Calculated properties

YSn2O3Cl (space group No. 129) / r2SCAN+rVV10 / ΔEf -2.30 eV/atom
ReAlSi (space group No. 63) / DFT-r2SCAN / ΔEf -0.47 eV/atom
K12Ti11WS30 (space group No. 1) / r2SCANh / ΔEf -1.52 eV/atom
Ti4Co7Si4 (space group No. 160) / DFT-r2SCAN / ΔEf -0.68 eV/atom
Na12Cd6Te11 (space group No. 8) / r2SCAN+rVV10 / ΔEf -0.81 eV/atom
CsLaThTiO6 (space group No. 129) / DFT-r2SCAN / ΔEf -3.47 eV/atom
YWMoO6 (space group No. 33) / r2SCAN+U+rVV10 / ΔEf -2.73 eV/atom
Sc7Ga(AsO4)8 (space group No. 115) / DFT-r2SCAN / ΔEf -2.34 eV/atom
VSbO5 (space group No. 19) / r2SCAN+U+rVV10 / ΔEf -1.91 eV/atom
Ba2ZnNiO5 (space group No. 74) / r2SCAN+U / ΔEf -1.91 eV/atom
YGe3 (space group P-62m) / DFT-r2SCAN / ΔEf -0.35 eV/atom
ThCl2 (space group No. 194) / HSE06+D3 / ΔEf -1.99 eV/atom
CsLi4AlAs2S (space group Cmce) / r2SCAN+rVV10 / ΔEf -1.02 eV/atom
AuSb3I12Br8Cl24 (space group No. 2) / rev-vdW-DF2 / ΔEf -0.40 eV/atom
Nb2OsAl3 (space group No. 194) / DFT (LDA) / ΔEf -0.42 eV/atom
W2Mo3O15 (space group No. 4), without spin polarization / r2SCAN+U+rVV10 / ΔEf -2.00 eV/atom
LiRh5In6 (space group Pmmn) / r2SCAN+rVV10 / ΔEf -0.51 eV/atom
ThMgPN (space group No. 129) / DFT-r2SCAN / ΔEf -1.49 eV/atom
Nb12InPbSi4C6 (space group No. 174) / DFT-r2SCAN / ΔEf -0.53 eV/atom
KH2S3 (space group No. 1) / r2SCAN+rVV10 / ΔEf -0.47 eV/atom
InAlF4 (space group No. 15) / DFT-r2SCAN / ΔEf -3.18 eV/atom
Mg2TaN3 (space group No. 12) / DFT-r2SCAN / ΔEf -1.32 eV/atom
RbSr3Cu11CoO16 (space group No. 8) / DFT-HSE06 / ΔEf -1.18 eV/atom
Ho2Ac(OH)9 (space group No. 176) / DFT-r2SCAN / ΔEf -2.09 eV/atom